{"formula": "MgPdF6", "sg": "P-31c", "case": "mobile holes (h⁺)", "xc": "r2SCAN + spin-orbit coupling", "remark": "The holes are so heavy that they may hop rather than move in bands, which the calculation assumes", "Seebeck coefficient α for a doping density of 1e+18/cm³ at 600 K [μV/K]": 829, "Seebeck coefficient α for a doping density of 1e+19/cm³ at 600 K [μV/K]": 631, "Seebeck coefficient α for a doping density of 1e+20/cm³ at 600 K [μV/K]": 432, "Seebeck coefficient α for a doping density of 1e+21/cm³ at 600 K [μV/K]": 232}